{"compound": "As2O3", "space_group": "P21", "method": "HSE06", "calculated minimum direct band gap [eV]": 4.42, "calculated band gap with SOC [eV]": 4.28, "measured": "As2O3 (monoclinic, P21/c): band gap = 4.0 eV"}
{"compound": "rutile HfO2", "method": "HSE06", "calculated minimum direct band gap [eV]": 5.63, "calculated band gap with SOC [eV]": 5.63, "calculated lowest direct bandgap including spin-orbit interaction [eV]": 5.63, "measured": "HfO2 (phase not stated): smallest direct gap = 5.9 eV, band gap = 5.6 eV (approximate, gate dielectric)"}
{"compound": "C6H6KNaO7", "space_group": "P-1, No. 2", "method": "r2SCAN+rVV10", "calculated minimum direct band gap [eV]": 5.19}
{"compound": "Cd3BeSe4", "space_group": "P-43m", "method": "GW (G0W0 from r2SCAN)", "calculated minimum direct band gap [eV]": 2.38, "renormalisation factor Z at the valence-band maximum": 0.78, "spectral weight of the quasiparticle peak at the CBM": 0.81, "calculated band gap with SOC [eV]": 2.27, "calculated lowest direct bandgap including spin-orbit interaction [eV]": 2.27}
{"compound": "Pb4Y3BiO14", "space_group": "R-3m, No. 166", "method": "HSE06", "calculated minimum direct band gap [eV]": 2.61, "calculated band gap with SOC [eV]": 2.46, "calculated lowest direct bandgap including spin-orbit interaction [eV]": 2.58}
{"compound": "Cs2NpTe3", "space_group": "Cmcm, No. 63", "method": "HSE06", "calculated minimum direct band gap [eV]": 0.51}
{"compound": "Na2CdUSe4", "space_group": "P2/m, No. 10", "method": "HSE06", "calculated minimum direct band gap [eV]": 2.41}
{"compound": "LiRaLaTeO6", "space_group": "F-43m, No. 216", "method": "HSE06", "calculated minimum direct band gap [eV]": 5.16, "calculated band gap with SOC [eV]": 5.07, "calculated lowest direct bandgap including spin-orbit interaction [eV]": 5.09}
{"compound": "C15H13Cl2N5Zn", "space_group": "C2/c", "method": "HSE06", "calculated minimum direct band gap [eV]": 3.56, "calculated band gap with SOC [eV]": 3.53}
{"compound": "MFM-300(Sc) (C16H8O10Sc2)", "method": "r2SCAN+rVV10", "calculated minimum direct band gap [eV]": 3.32}
{"compound": "RuMo2Se4", "space_group": "P1", "method": "HSE06", "calculated minimum direct band gap [eV]": 1.11, "calculated band gap with SOC [eV]": 1.04, "measured": "RuMo2Se4 (Chevrel phase, R-3): band gap = 1.3 eV"}
{"compound": "MnSn2SbTe5", "space_group": "Cmc2_1, No. 36", "method": "HSE06", "calculated minimum direct band gap [eV]": 0.41}